LAK on r2SCAN geometries run on ZnTe (F-43m) at a substitutional N doping level of 5.6×10²⁰ cm⁻³ (Te-site dopant fraction x = 3.12%), periodic doping, neutral charge state, lattice vectors held at pristine r2SCAN+rVV10 values, SOC off (remark: the same calculation in HSE06 missed its lab check) finished: increase in the optical absorption threshold energy = -0.242 eV, m*_opt (holes) = 0.555 m₀, ħω_p = 1.18 eV
LAK on r2SCAN geometries run on InSb (F-43m) at a substitutional Sn doping level of 4.5×10²⁰ cm⁻³ (In-site dopant fraction x = 3.12%), periodic doping, neutral charge state, lattice vectors held at pristine r2SCAN+rVV10 values, SOC off (remark: the same calculation in HSE06 missed its lab check) finished: Burstein–Moss shift of the undoped host at the same electron concentration in the rigid-band approximation = 0.936 eV, optical effective mass for the same electron doping modeled by a rigid Fermi-level shift in the undoped host = 0.185 m₀, bare plasma frequency ωp of the pristine host under rigid-band n-type doping to the same carrier density = 1.83 eV
TASK on r2SCAN geometries run on InSb (F-43m) at a substitutional Te doping level of 2.3×10²⁰ cm⁻³ (Sb-site dopant fraction x = 1.56%), periodic doping, neutral charge state, lattice vectors held at pristine r2SCAN+rVV10 values, SOC off (remark: the same calculation in HSE06 missed its lab check) finished: Burstein–Moss shift of the undoped host at the same electron concentration in the rigid-band approximation = 0.963 eV, optical effective mass for the same electron doping modeled by a rigid Fermi-level shift in the undoped host = 0.175 m₀, bare plasma frequency ωp of the pristine host under rigid-band n-type doping to the same carrier density = 1.33 eV
HSE06 on r2SCAN geometries run on ZnO:As (P63mc, [As] = 2.6×10²¹ cm⁻³, 6.25% of Zn sites), periodic neutral dopants, r2SCAN lattice of the undoped material, dopant site symmetry m, SOC not included (remark: this method missed its lab check) finished: Burstein–Moss shift of the undoped host at the same electron concentration in the rigid-band approximation = 1.999 eV, optical effective mass for the same electron doping modeled by a rigid Fermi-level shift in the undoped host = 0.550 m₀, bare plasma frequency ωp of the pristine host under rigid-band n-type doping to the same carrier density = 2.57 eV
HSE06 on r2SCAN geometries run on InSb (F-43m) at a substitutional Zn doping level of 9.0×10²⁰ cm⁻³ (In-site dopant fraction x = 6.25%), periodic doping, neutral charge state, lattice vectors held at pristine r2SCAN+rVV10 values, SOC off (remark: this method missed its lab check) finished: optical bandgap increase with EF lowered rigidly in the undoped host bands to give the same hole count = 0.608 eV, optical effective mass of the undoped host at the same hole concentration in the rigid-band approximation = 0.393 m₀, bare plasma energy for the same number of holes in the rigid bands of the undoped host = 1.78 eV
r²SCAN run on heavily doped InGaZnO4 (R3m) in which 1.4×10²¹ boron atoms per cm³ replace 11.1% of the zinc atoms, crystalline, separate Ga and Zn layers, periodic dopants (q = 0, site sym. m), undoped r2SCAN cell, w/o SOC (remark: the same calculation in HSE06 missed its lab check; another form is close in energy, and other methods may prefer it) finished: Burstein–Moss shift of the undoped host at the same electron concentration in the rigid-band approximation = 1.350 eV, optical effective mass for the same electron doping modeled by a rigid Fermi-level shift in the undoped host = 0.467 m₀, bare plasma frequency ωp of the pristine host under rigid-band n-type doping to the same carrier density = 2.01 eV